When CoNiSi in Pnma is calculated with PET-OMat-S (machine-learned potential), the ΔHf is -0.49 eV atom⁻¹. When the scandium copper phosphide ScCu4P2 in #166 is calculated with MACE-MPA-0 (machine-learned potential), the ΔHf is -0.42 eV atom⁻¹. We ran PET-OMat-S (machine-learned potential) on Sc3Ir2NiSn3 in P-62m and found that its ΔHf is -0.78 eV atom⁻¹. We ran LDA on intermetallic MnFe5CoNi5 in #99 (remark: doubtful: it includes the strain energy of another functional's geometry) and found that its ΔHf is -0.01 eV atom⁻¹.